DFT results

MgSn4Se5 in R-3m by DFT (PBEsol) => E_f -0.58 eV atom⁻¹
AlGaO2 in Imm2 by DFT (PBEsol) => average volume per atom 13.1 A^3/atom
Cd1 Co2 Ge2 in P-3m1 by HSE06 hybrid DFT (remark: without LO-TO splitting) => highest Γ-point phonon frequency 315 1/cm
YSc3Al2N6 in P2/m by rVV10 => average volume per atom 11.4 A^3/atom
Zn2SiO4-III in Pnma, +1% biaxial strain in the (010) plane, other dimensions held by PET-OMat-S (machine-learned potential) => total energy per atom referenced to zero strain 1.544 meV atom⁻¹, mean in-plane stress σ_∥ (positive = tensile) 1.910 GPa
N1 Si1 Ti2 in R-3m by DFT (PBEsol) (remark: without LO-TO splitting) => highest Γ-point phonon frequency 627 1/cm
CaScCuTe3 in Cmcm by DFT (PBEsol) => E_f -1.07 eV atom⁻¹
Al3 Zr1 in P4/mmm by DFT-LDA => mean density of states in a window of roughly ±0.2 eV centred on E_F 0.671 states/eV per atom, mean magnitude of the group velocity on the Fermi surface 4.560 10⁵ m/s
Ba3 Ni4 Si4 Sr1 in I4mm by MACE-MPA-0 (machine-learned potential) => average volume per atom 26.7 A^3/atom
NaAlH4 in Cmcm, on the lattice of NaGaH4 by r2SCAN meta-GGA => static dielectric constant ε_0 6.2
Pb2TiNbO6 in P4/mmm, -1% biaxial strain in the (001) plane by r2SCAN meta-GGA => average volume per atom 12.6 A^3/atom
Ag1 Au1 Si1 Te4 Zn1 in I-4 by PET-OMat-S (machine-learned potential) => G_H 17.37 GPa, VRH Young's modulus 45.95 GPa, highest Γ-point phonon frequency of the simulation cell 311.9 1/cm, E_mix (ref. Au2ZnSiTe4 and Ag2ZnSiTe4, both I-42m) 1.308 meV atom⁻¹, Poisson's ratio (Hill) 0.323, speed of sound (longitudinal, polycrystalline) 3.281 km/s
Cu2 K1 Na1 Se2 in P-3m1 by DFT-LDA => K_0 47 GPa
Y4InZn in P4/mmm by HSE06 hybrid DFT => mean density of states in a window of roughly ±0.2 eV centred on E_F 0.804 states/eV per atom, G_H 33.13 GPa, VRH Young's modulus 81.99 GPa, elastic tensor component C11 88.62 GPa, elastic tensor component C12 26.70 GPa, elastic tensor component C13 40.61 GPa
Br6 Cs1 In1 Zn1 in P312 by r2SCAN meta-GGA => average volume per atom 37.5 A^3/atom
Cu5 Mg1 in R32 by DFT (PBEsol) => room-temperature resistivity 4.2 μΩ-cm
Ca1 Cd1 O1 S1 in P6_3mc by HSE06 hybrid DFT => theoretical band gap E_g 2.82 eV
Ba1 Cu1 Ga3 in I4mm by r2SCAN meta-GGA => crystallographic density D_x 6.396 g/cc, average nearest-neighbor distance 2.722 angstrom, lattice parameter a 4.419 angstrom, unit cell dimension c 10.90 angstrom, average distance from the Ga site to its first coordination shell 2.558 angstrom
NaAgHgSiSeTe3 in P1 by DFT (PBEsol) (remark: without LO-TO splitting) => highest Γ-point phonon frequency 399 1/cm
Sc2InAlN4 in Cmmm, -3% biaxial strain in the (100) plane by r2SCAN meta-GGA => average volume per atom 10.5 A^3/atom
delta-Pd2Al3 in P-3m1, (11-20) in-plane biaxial strain of +1% by LDA (VWN) => mean density of states in a window of roughly ±0.2 eV centred on E_F 0.236 states/eV per atom
Si5Sn in I-4m2 by DFT (PBEsol) => Debye temperature Θ_D from the average sound velocity 465.2 K
V3Si2 in P4/mbm by HSE06 hybrid DFT => min. optical phonon freq. at Γ (imag. as negative) -182.2 1/cm
Ag2 P1 Sr1 in I-4m2 by PET-OMat-S (machine-learned potential) => elastic tensor component C44 10.27 GPa, Poisson's ratio (Hill) 0.344, speed of sound (longitudinal, polycrystalline) 3.691 km/s, polycrystalline shear wave velocity 1.798 km/s, Debye temperature Θ_D from the average sound velocity 207.4 K